r2SCAN0 run on GaKTe2 [I-42d] finished: computed smallest direct gap = 3.122 eV
PBEsol+D3 run on BiSeO [I4/mmm], +2% uniaxial strain along [001] finished: volume = 20 Å3/atom